First-principles data

1. Na26Li2Mg24RhBi25 (P2): r²SCAN shear modulus 14 GPa, Young's modulus 36 GPa